DFT results

| crystal | symmetry | system | functional | remark | result | experiment |
|---|---|---|---|---|---|---|
| orthorhombic Cd4 S4 Se1 Zn1 | Imm2 | - | HSE06 | - | average volume per atom 25 Å³/atom | - |
| trigonal Al5 Co1 | P-3m1 | aluminum-site gallium (site 2 of 3), 1 in every 20 substituted | LDA | - | electronic density of states near the Fermi level (within about 0.4 eV) 0.505 states/eV per atom; DOS spin polarization near EF -17.57 %; net spin magnetisation per cell 2.339 Bohr magnetons; highest spin magnetic moment among all atomic sites 0.615 Bohr magnetons | - |
| tetragonal Ge1 La2 Ni2 Si1 | P4mm | neutral vacant nickel site, 24-atom simulation cell | MVS | - | electronic density of states near the Fermi level (within about 0.4 eV) 0.822 states/eV per atom | - |
| hexagonal Ir1 La3 Pd2 Sn3 | P-62m | (10-10) surface, 6.5 Å slab | r2SCAN | - | surface energy γ 1.1 J/m2 | - |
| cubic Cu4 Pd1 Sc1 | F-43m | - | r2SCAN | - | electronic density of states near the Fermi level (within about 0.4 eV) 0.522 states/eV per atom | - |
| chalcopyrite AgAlTe2 | - | - | r2SCAN | - | lattice parameter a 6.375 Å; lattice parameter c 12.10 Å | a = 6.309, c = 11.85 Å (chalcopyrite, 298 K) |
| trigonal O6 Ta2 V1 | P-31m | neutral vacant oxygen site, 27-atom simulation cell | PBEsol | - | net spin magnetisation per cell 9 Bohr magnetons; highest spin magnetic moment among all atomic sites 2.351 Bohr magnetons | - |
| Ga3AlAs2Sb2 | Amm2 | - | r2SCAN | - | lattice parameter a 4.181 Å; b lattice parameter 8.356 Å; lattice parameter c 11.82 Å | - |
| La4Cu3Bi8 | P-4m2 | neutral Cu vacancy (site 1 of 3), 30-atom cell, from the pure elements | r2SCAN+SOC | doubtful: it includes the strain energy of another functional's geometry | energy of formation -0.3 eV | - |
| NaPdO6I | P312 | (11-20) surface, 10.3 Å film | r2SCAN | - | surface energy γ 1.5 J/m2 | - |
| RuAgO4 | C2/c | - | HISS | doubtful: the cell isn't fully relaxed | electronic density of states near the Fermi level (within about 0.4 eV) 0.239 states/eV per atom | - |
| monoclinic Au8 Cu2 Mn1 | C2/m | - | HISS | - | calculated band gap Eg 0.0 eV | - |
| L12 PtNi3 | - | nickel-site aluminum, 1 in every 24 substituted | r2SCAN | - | energy of substitution -1.8 eV | - |
| Zr3Al2O | P4132 | (001) surface, 5.5 Å film | PBEsol | - | surface energy γ 2.0 J/m2 | - |
| hexagonal Bi1 Ca1 Cu1 | P63mc | bismuth-site tellurium, 1 in every 8 substituted | MACE-MPA-0 (machine-learned potential) | - | energy of substitution -0.8 eV | - |
| TlCdSb | Pnma | (010) surface, 4.9 Å film | PBEsol | - | electron affinity 3.8 eV | - |
| orthorhombic Ca2 Pd1 Pt3 Si4 | C222 | - | r2SCAN | - | electronic density of states near the Fermi level (within about 0.4 eV) 0.421 states/eV per atom | - |
| AgIn2Te3I | Cm | - | r2SCAN | - | lattice parameter a 14.86 Å; b lattice parameter 4.474 Å; lattice parameter c 8.001 Å; lattice angle β of the conventional cell 99.46 ° | - |
| monoclinic Bi2 K1 O4 Rb1 | C2 | (100) surface, 16.3 Å slab | LDA | doubtful: it includes the strain energy of another functional's geometry | surface energy γ 0.5 J/m2 | - |
| triclinic Bi1 Cs6 Sb5 Sn2 | P1 | - | r2SCAN | - | formation energy per atom -0.5 eV per atom | - |
| CaCu2AlS4 | I-42m | Ga substituting for Al, 1 in 4 | AM05 | doubtful: it includes the strain energy of another functional's geometry | energy of substitution 0.8 eV | - |
| Pt3Ni2CuAl6 | Cmmm | - | r2SCAN | - | electronic density of states near the Fermi level (within about 0.4 eV) 0.339 states/eV per atom | - |
| La2PtGa | P21/m | (100) surface, 11.4 Å film | HSE06 | - | electronic density of states near the Fermi level (within about 0.2 eV) 0.704 states/eV per atom | - |
| Mg2Pd | I4/mcm | (101) surface, 10.5 Å film | MS-PBEl | doubtful: it includes the strain energy of another functional's geometry | surface energy γ 1.1 J/m2 | - |
| Ti3Cr2N5 | Immm | (001) surface, 21.9 Å film | r2SCAN | - | ⟨dNN⟩ 2.064 Å; separation of the film's two opposite outermost atomic planes 20.74 Å; minimum nearest-neighbour distance 1.982 Å | - |
| Mo1 Nb1 Se4 | - | neutral vacant niobium site in a sheet, 36 atoms per supercell, pure elements as reference | rMS-RPBEl | doubtful: it includes the strain energy of another functional's geometry | energy of formation 5.2 eV | - |
| tetragonal Fr2 Nb1 Rb1 Te4 | I-42m | (100) surface, 13.8 Å slab | BEEF-vdW | doubtful: it includes the strain energy of another functional's geometry | surface energy γ 0.2 J/m2 | - |
| rhombohedral Hg1 K2 P2 Rb2 | R-3m | phosphorus-site sulfur, 1 in every 8 substituted | RS-DDH | doubtful | net spin magnetisation per cell 1 Bohr magnetons | - |
| triclinic Hf2 Se7 Te3 Zr3 | P1 | selenium-site antimony (site 4 of 7), 1 in every 14 substituted | HSE06+D3(BJ) | - | electronic density of states near the Fermi level (within about 0.4 eV) 0.157 states/eV per atom | - |
| trigonal Cd3 S1 Se5 Zn3 | P3m1 | neutral vacant selenium site (site 2 of 5), 36-atom simulation cell | HSE06 | doubtful | calculated largest eigenvalue gap in the neighborhood of the Fermi level 1.622 eV | - |
| orthorhombic Ni3 V2 | Cmcm | - | PBEsol | - | average volume per atom 11 Å³/atom | - |
| rhombohedral In3 S1 | R-3m | - | r2SCAN | - | calculated band gap Eg 0.0 eV | - |